compound  symmetry  system  theory  remark  (ρλ)_c [10⁻¹⁶ Ω m²]
tetragonal AgCu$_{2}$Y$_{3}$  P4/mmm  fixed Y$_{3}$Au$_{2}$Ag cell  r2SCAN meta-GGA  -  15.70
tetragonal AgZnZr$_{4}$  P4/mmm  -  r2SCAN meta-GGA  -  19.84
tetragonal HfZnZr$_{4}$  P4/mmm  -  r2SCAN meta-GGA  -  19.62
rhombohedral NPtTi$_{2}$  R-3m  fixed Ti$_{2}$RhN cell  DFT (PBEsol)  -  40.48
Ca2AuB  R3m  on the lattice of Ca2IrB  DFT (PBEsol)  doubtful: two programs disagree under PBEsol  75.37
hexagonal Cu$_{2}$LaNi$_{3}$  P6/mmm  -  r2SCAN meta-GGA  -  10.32
tetragonal CaRhSi$_{3}$  I4mm  fixed CaRhGe$_{3}$ cell  r2SCAN meta-GGA  -  14.06
SrMg4  I4/m  -  r2SCAN meta-GGA  -  19.11